Relaxed structures from a DFT study of BCl3 adsorbed on AlN(10-10), with one NH2 on each top Al and one H on each top N

They can include metastable forms and reference structures, such as a clean host or a free molecule. Learned potentials proposed many of the starting structures, and made any amorphous part.

A slab (Al48H36N60), relaxed in r2SCAN+rVV10 with the first 72 atoms held:
144
Lattice="10.556 0 0 -4.6852 8.7729 0 0 0 31" pbc="T T F"
H 1.182 0.505 5
H 3.92 1.971 5
H 6.657 3.428 5
H -1.161 4.895 5
H 1.577 6.352 5
H 4.315 7.818 5
H 2.739 0.37 5.476
H 5.476 1.83 5.475
H 8.215 3.294 5.476
H 0.396 4.754 5.475
H 3.135 6.218 5.476
H 5.872 7.679 5.476
N 1.778 0.233 5.77
N 4.515 1.695 5.77
N 7.253 3.156 5.771
N -0.566 4.62 5.77
N 2.173 6.081 5.771
N 4.91 7.544 5.77
H 8.093 1.277 6.665
H 0.274 2.738 6.665
H 3.012 4.201 6.665
H 5.75 5.662 6.665
H -2.068 7.125 6.665
H 0.67 8.586 6.665
Al 1.391 0.721 7.49
Al 4.128 2.183 7.49
Al 6.866 3.645 7.49
Al -0.952 5.107 7.49
Al 1.786 6.569 7.49
Al 4.524 8.031 7.49
N 8.298 0.921 7.607
N 0.48 2.384 7.607
N 3.218 3.846 7.607
N 5.955 5.308 7.607
N -1.863 6.77 7.607
N 0.875 8.232 7.607
N 3.023 0.95 8.423
N 5.761 2.412 8.423
N -2.057 3.875 8.423
N 0.681 5.337 8.423
N 3.418 6.799 8.423
N -4.4 8.261 8.423
Al 6.633 0.752 8.457
Al 9.371 2.214 8.457
Al 1.553 3.676 8.457
Al 4.29 5.138 8.457
Al 7.028 6.6 8.457
Al -0.79 8.062 8.457
Al 0.003 0.001 10.213
N 6.924 0.212 10.232
Al 2.741 1.463 10.213
N -0.894 1.674 10.232
Al 5.479 2.925 10.213
N 1.843 3.136 10.232
Al -2.339 4.387 10.213
N 4.581 4.598 10.232
Al 0.398 5.849 10.213
N -3.237 6.06 10.232
Al 3.136 7.311 10.213
N -0.499 7.522 10.232
Al 5.278 0.001 11.131
N 1.648 0.213 11.116
Al 8.016 1.463 11.131
N 4.386 1.676 11.116
Al 0.198 2.925 11.131
N 7.124 3.138 11.116
Al 2.936 4.387 11.131
N -0.695 4.6 11.116
Al 5.673 5.849 11.131
N 2.043 6.062 11.116
Al -2.145 7.311 11.131
N 4.781 7.524 11.116
Al 1.37 0.731 12.905
N 8.293 0.943 12.919
Al 4.109 2.194 12.906
N 0.475 2.406 12.919
Al 6.846 3.657 12.906
N 3.214 3.868 12.919
Al -0.973 5.12 12.905
N 5.952 5.33 12.921
Al 1.765 6.581 12.906
N -1.867 6.793 12.921
Al 4.502 8.042 12.905
N 0.87 8.254 12.921
Al 6.648 0.73 13.822
N 3.018 0.943 13.802
Al -1.172 2.194 13.819
N 5.755 2.406 13.806
Al 1.568 3.657 13.819
N -2.063 3.87 13.807
Al 4.306 5.117 13.822
N 0.671 5.33 13.806
Al -3.512 6.579 13.825
N 3.411 6.791 13.805
Al -0.775 8.041 13.825
N -4.407 8.253 13.802
Al 10.543 0.023 15.576
N 6.923 0.212 15.611
Al 2.728 1.487 15.577
N 9.654 1.677 15.605
Al 5.47 2.948 15.582
N 1.847 3.145 15.605
Al 8.199 4.407 15.582
N 4.583 4.6 15.611
Al 0.388 5.873 15.581
N -3.233 6.061 15.617
Al 3.118 7.329 15.581
N -0.5 7.521 15.617
N 1.659 0.19 16.418
N 4.396 1.658 16.424
N 7.138 3.118 16.433
N -0.683 4.576 16.429
N 2.049 6.037 16.433
N 4.786 7.505 16.423
Al 8.021 1.442 16.544
Al 0.219 2.887 16.529
Al 2.951 4.372 16.545
Al 5.681 5.83 16.547
Al -2.138 7.299 16.549
Al 0.605 8.756 16.547
H 1.438 0.602 17.337
H 4.172 1.982 17.372
H 6.91 3.488 17.368
H -0.815 4.826 17.409
H 1.867 6.433 17.367
H 4.642 7.87 17.372
N 0.495 2.369 18.239
N 8.285 0.913 18.273
N 3.244 3.856 18.273
N 5.997 5.3 18.27
N -1.959 6.964 18.333
N 0.871 8.193 18.269
H 7.745 0.133 18.624
H 4.194 3.872 18.622
H 6.828 5.755 18.641
H 0.032 7.75 18.636
H -0.13 1.766 18.752
H 1.344 2.554 18.751
H -1.555 6.184 18.828
H 5.851 0.103 18.955
H 8.352 1.593 19.019
H 2.642 4.174 19.02
H 5.262 5.433 18.953
H -2.304 7.623 19.017
